## tetragonal SrHfO3
DFT-HSE06 results
E_f: -3.55 eV per atom
lab value: SrHfO3 (Pnma): formation enthalpy -426.26 kcal/mol (298 K)

## Ga2 Se1 Te3 Zn1 [P1], ordered P1 structure with 42% unlike-atom pairs
DFT-HSE06 results
E_f: -0.55 eV per atom

## Co2 Ni2 Ru3 [R-3m]
MACE-MPA-0 (machine-learned potential) results
E_f: 0.15 eV per atom

## Ga2 Mg1 O4 [R3m]
LAK results
remark: doubtful: it includes the strain energy of another functional's geometry
E_f: -2.46 eV per atom